V9O21(PO4) (space group I-4)
functional: r2SCAN meta-GGA
3d orbital population per V atom (occupied states): 2.9
V 3d-band center vs. VBM (occupied states): -3.76 eV
3p orbital population per P atom (occupied states): 1.0
P 3p-band center vs. VBM (occupied states): -5.74 eV
2p orbital population per O atom (occupied states): 4.7
O 2p-band center vs. VBM (occupied states): -2.81 eV

Y2Cu2O5 (space group Pna21)
functional: r2SCAN meta-GGA
modulus of rigidity: 53.2 GPa
Young's modulus of elasticity: 140 GPa
transverse contraction ratio: 0.32
ρ: 5.42 g cm⁻³
inverse volume compressibility: 130 GPa
universal anisotropy factor AU: 0.36

Nb2MnCo3 (space group R-3m)
functional: r2SCAN meta-GGA
average QTAIM charge of Nb: 0.90 e
average QTAIM charge of Mn: 0.03 e
average QTAIM charge of Co: -0.61 e

Sc3Te4 (space group Pbam)
functional: r2SCAN+rVV10
free-carrier plasma frequency: 2.09 eV
root-mean-square Fermi velocity: 3.71 ×10⁵ m/s
ρ0 × λ: 43.3 ×10⁻¹⁶ Ω m²
minimum plasma energy ħω_p: 1.69 eV
max. plasma freq.: 2.69 eV
resistivity–mean free path product along the best axis: 25.9 ×10⁻¹⁶ Ω m²

ordered CaTe0.8S0.2 (space group Immm)
functional: r2SCAN+rVV10
single-crystal elastic constant C11: 83.4 GPa
single-crystal elastic constant C12: 15.4 GPa
single-crystal elastic constant C13: 35.8 GPa
single-crystal elastic constant C22: 101 GPa
single-crystal elastic constant C23: 15.6 GPa
single-crystal elastic constant C33: 83.3 GPa

Pb2MnWO6 (space group Pnma)
functional: r2SCAN+U shifted to the HSE06 gap
long-wavelength index of refraction: 2.36
optical permittivity ε_opt: 5.57
RI at 589 nm: 2.46
birefringence Δn at long wavelengths: 0.073
birefringence at 589 nm: 0.105
Abbe's number: 17

HfRh2Si2 (space group I4/mmm)
functional: r2SCAN meta-GGA
imaginary part of the interband dielectric function at 0.5 eV: 29
imaginary part of the interband dielectric function at 0.75 eV: 28
imaginary part of the interband dielectric function at 1 eV: 25
imaginary part of the interband dielectric function at 1.25 eV: 22
imaginary part of the interband dielectric function at 1.5 eV: 22
imaginary part of the interband dielectric function at 2 eV: 17

Pd8Au2Ge (space group C2/m)
functional: r2SCAN meta-GGA
Pd–Ge nearest-neighbor distance: 2.49 Å
nearest-neighbour spacing d(Pd–Pd): 2.67 Å
Pd–Au nearest-neighbor distance: 2.71 Å

Ti10BBi6 (space group P-31m)
functional: r2SCAN meta-GGA
average QTAIM charge of Ti: 1.07 e
average QTAIM charge of B: -2.04 e
average QTAIM charge of Bi: -1.44 e

PtPb4 (space group P4/nbm)
functional: r2SCAN meta-GGA
modulus of rigidity: 14.4 GPa
Young's modulus of elasticity: 39.6 GPa
transverse contraction ratio: 0.38
ρ: 12.3 g cm⁻³
inverse volume compressibility: 52.4 GPa
universal anisotropy factor AU: 0.53

YRu2SiP (space group I4mm)
functional: r2SCAN meta-GGA
modulus of rigidity: 107 GPa
Young's modulus of elasticity: 266 GPa
transverse contraction ratio: 0.24
ρ: 7.27 g cm⁻³
inverse volume compressibility: 170 GPa
universal anisotropy factor AU: 0.17

CaAl2Si2 (space group P-3m1)
functional: r2SCAN meta-GGA
ε′(633 nm): 21
ε″(633 nm): 7.9

Cs2Gd2TeS3 (space group P3m1)
functional: r2SCAN+rVV10 shifted to the HSE06 gap
calculated onset energy in excess of the band gap Eg: 0.73 eV
absorption threshold for vertical transitions at α = 10 μm⁻¹: 2.74 eV
direct optical absorption coefficient α at λ = 589 nm: 0.25 per μm
ideal solar cell efficiency for a 0.5 μm thick absorber with direct absorption only: 12.8 %

RbMgFeF6 (space group Imma)
functional: HSE06 hybrid DFT
maximum absolute site-projected moment within Fe spheres: 4.11 Bohr magnetons

Li4Fe2SiO7 (space group P-1)
functional: r2SCAN+U
Si–O nearest-neighbor distance: 1.78 Å
Fe–O nearest-neighbor distance: 1.92 Å
Li–O nearest-neighbor distance: 1.98 Å

W5Mo7 (space group C2/m)
functional: r2SCAN meta-GGA
single-crystal elastic constant C46: 0.0 GPa